Simulation summary

r²SCAN gives Rh₂Al₃ (No. 139) a cell volume per atom of 13.7 A^3/atom. r²SCAN predicts that Y₆CO₃N₂ (No. 12) has an elastic stiffness C44 of 112 GPa, an elastic stiffness C55 of 111 GPa, an elastic stiffness C66 of 113 GPa, an elastic stiffness C15 of -6.5 GPa, an elastic stiffness C25 of 6.1 GPa and an elastic stiffness C35 of 0.0 GPa. r²SCAN+rVV10 gives Sr₅Ag₂Bi₅ (No. 12) a plasma energy of 2.08 eV, a Fermi-surface rms average of v_F of 3.94 ×10⁵ m/s, a ρλ of 49.0 ×10⁻¹⁶ Ω m², a minimum unscreened plasma frequency of 1.06 eV, a maximum plasma frequency of 3.16 eV and a product of bulk resistivity and mean free path (ρ_0λ) along the optimal axis of 21.8 ×10⁻¹⁶ Ω m². r²SCAN predicts that La₃Pt₂Ga₃ (No. 63) has an ε_2^inter(3 eV) of 8.1 and an ε_2^inter(5 eV) of 7.9.